Computed values

compound	symmetry	case	functional	remark	substitutional energy [eV]
Ge$_{7}$S$_{2}$Se$_{3}$Te$_{2}$	Cm	$\mathrm{Bi_{Te}}$ (site 2 of 2), 1 out of 6	DFT-LDA	doubtful: it includes the strain energy of another functional's geometry	1.22